Calculated properties

Calculations on sulfur on the selenium site (site 1 of 3) in orthorhombic Ag3PSe4 (space group Pmn21, No. 31) (substitution level 1/16) with r²SCAN yield an energy of substitution of -0.21 eV. With r2SCAN+D3(BJ), we obtain for gallium on the technetium site in monoclinic TcSrO3 (space group C2/m, No. 12) (substitution level 1/6) an energy of substitution of 1.72 eV. Calculations on tin on the aluminum site in orthorhombic Al2InSc3N6 (space group Pmmm, No. 47) (substitution level 1/8) with MACE-MPA-0 (machine-learned potential) yield an energy of substitution of 2.79 eV. Calculations on indium on the silver site in monoclinic Ag2Pd7Ba3 (space group C2/m, No. 12) (substitution level 1/6) with r2SCAN+SOC (remark: doubtful: it includes the strain energy of another functional's geometry) yield an energy of substitution of -0.69 eV. Calculations on silver on the copper site in hexagonal CuRhMg2Ba4 (space group P-6m2, No. 187) (substitution level 1/4) with r²SCAN yield an energy of substitution of -0.53 eV. Calculations on sulfur on the oxygen site (4-fold site) in orthorhombic VBiMg2O6 (space group Cmcm, No. 63) (substitution level 1/24) with r²SCAN yield an energy of substitution of 3.32 eV. With r²SCAN, we obtain for potassium on the barium site (9-fold site) in orthorhombic barium digermanide (substitution level 1/16) an energy of substitution of 1.98 eV. With r²SCAN, we obtain for germanium on the antimony site (next to 4 Ga) in orthorhombic AlGa3Sb4 (space group C2221, No. 20) (substitution level 1/16) (remark: doubtful) an energy of substitution of 0.62 eV.